Calculations on Ga_Hf near the a-HfO₂/a-InGaZnO₄ interface (6-coordinated site (all O) in amorphous HfO₂, 1.7 Å away from interface 2) with TASK (remark: one site in one model; a metastable level in HSE06; involves a charge at which the stack's own anions bond to each other; the same calculation in HSE06 missed its lab check) yield a transition level above valence band of amorphous InGaZnO4 (+1/0) of 1.03 eV. With HSE06 hybrid DFT, we obtain for N_O near the a-SiO₂/a-InGaZnO₄ interface (at a depth of 6.5 Å in amorphous InGaZnO₄ from interface 1) (remark: one site in one model; a metastable level; the glass itself may hold the carrier; this method missed its lab check) a transition level above valence band of amorphous InGaZnO4 (0/-1) of 1.78 eV. With HSE06 hybrid DFT, we obtain for near-interfacial O_i defect in an a-Al₂O₃/a-InGaZnO₄ stack (0.9 Å deep in the amorphous Al₂O₃ measured from interface #2, number of bonds: 2 to O for charge +2 e, 3 to Al for charge -2 e) (remark: one site in one model; not converged with the cell's size; this method missed its lab check) a transition level above valence band of amorphous InGaZnO4 (0/-2) of 2.21 eV, a transition level below conduction band of amorphous InGaZnO4 (0/-2) of 0.42 eV, a transition level above valence band of amorphous Al2O3 (0/-2) of 2.04 eV and a transition level below conduction band of amorphous Al2O3 (0/-2) of 3.39 eV.